## BaPt2Ge (space group Pnma)
r2SCAN results
colour CIELAB (L*): 78
colour CIELAB (a*): 1
colour CIELAB (b*): 7
colour CIELAB (C*): 7

## Mg5Sn2Ge2 (space group Cmce)
r2SCAN results
colour CIELAB (L*): 84
colour CIELAB (a*): 1
colour CIELAB (b*): 0.00
colour CIELAB (C*): 1

## CaLa3Mg4 (space group Pmmm)
r2SCAN results
colour CIELAB (L*): 81
colour CIELAB (a*): -1
colour CIELAB (b*): 4
colour CIELAB (C*): 4

## La2AgAuGe2 (space group P-6m2)
r2SCAN results
colour CIELAB (L*): 72
colour CIELAB (a*): 1
colour CIELAB (b*): 0.00
colour CIELAB (C*): 1

## Cr2CoNi (space group Pmmm)
r2SCAN results
colour CIELAB (L*): 82
colour CIELAB (a*): -1
colour CIELAB (b*): -4
colour CIELAB (C*): 4

## Sc2ZnAl3 (space group P6_3/mmc)
r2SCAN results
colour CIELAB (L*): 79
colour CIELAB (a*): 1
colour CIELAB (b*): 1
colour CIELAB (C*): 1

## Rh2Zn6Ga (space group C2/m)
r2SCAN results
colour CIELAB (L*): 77
colour CIELAB (a*): -1
colour CIELAB (b*): 1
colour CIELAB (C*): 1

## HgGeS (space group Pmmn)
r2SCAN+rVV10 results
colour CIELAB (L*): 78
colour CIELAB (a*): -2
colour CIELAB (b*): -3
colour CIELAB (C*): 3

## Ba3CuGa4 (space group Pmmn)
r2SCAN results
colour CIELAB (L*): 76
colour CIELAB (a*): 0.00
colour CIELAB (b*): 2
colour CIELAB (C*): 2

## Ba2NiGa7 (space group P-4m2)
r2SCAN results
colour CIELAB (L*): 80
colour CIELAB (a*): 2
colour CIELAB (b*): 2
colour CIELAB (C*): 3

## LaY4Al2 (space group R-3m)
r2SCAN results
colour CIELAB (L*): 81
colour CIELAB (a*): -1
colour CIELAB (b*): 3
colour CIELAB (C*): 3

## La3Ir4Ga2 (space group C2/m)
r2SCAN results
colour CIELAB (L*): 77
colour CIELAB (a*): 2
colour CIELAB (b*): 2
colour CIELAB (C*): 3

## Ti2MnFePt2Ga2 (space group P-4m2)
r2SCAN results
colour CIELAB (L*): 76
colour CIELAB (a*): -1
colour CIELAB (b*): 0.00
colour CIELAB (C*): 1

## AgAu3Sn (space group Cmcm)
r2SCAN results
colour CIELAB (L*): 87
colour CIELAB (a*): 0.00
colour CIELAB (b*): 4
colour CIELAB (C*): 4

## TiIr2Pd (space group P4/mmm)
r2SCAN results
colour CIELAB (L*): 85
colour CIELAB (a*): 0.00
colour CIELAB (b*): -2
colour CIELAB (C*): 2

## BaAgGa2Ge (space group Imm2)
r2SCAN results
colour CIELAB (L*): 80
colour CIELAB (a*): -2
colour CIELAB (b*): 2
colour CIELAB (C*): 3

## LaCuSi (space group Immm)
r2SCAN results
colour CIELAB (L*): 74
colour CIELAB (a*): -4
colour CIELAB (b*): 3
colour CIELAB (C*): 5

## TaNi2Zn (space group P4/mmm)
r2SCAN results
colour CIELAB (L*): 81
colour CIELAB (a*): -2
colour CIELAB (b*): 13
colour CIELAB (C*): 13

## Y2Zn3Ge (space group Fmmm)
r2SCAN results
colour CIELAB (L*): 73
colour CIELAB (a*): 4
colour CIELAB (b*): 3
colour CIELAB (C*): 5

## Ni4IrPt4 (space group I4/mmm)
r2SCAN results
colour CIELAB (L*): 88
colour CIELAB (a*): -2
colour CIELAB (b*): 4
colour CIELAB (C*): 4

## YCu3Zn2 (space group Cmmm)
r2SCAN results
colour CIELAB (L*): 86
colour CIELAB (a*): 2
colour CIELAB (b*): 24
colour CIELAB (C*): 24

## LaNiIr (space group P-6m2)
r2SCAN results
colour CIELAB (L*): 80
colour CIELAB (a*): 3
colour CIELAB (b*): -3
colour CIELAB (C*): 4

## Ti4ZnInN2 (space group P-6m2)
r2SCAN results
colour CIELAB (L*): 77
colour CIELAB (a*): -4
colour CIELAB (b*): 1
colour CIELAB (C*): 4

## CaMg2Zn9 (space group R-3m)
r2SCAN results
colour CIELAB (L*): 88
colour CIELAB (a*): -1
colour CIELAB (b*): -1
colour CIELAB (C*): 2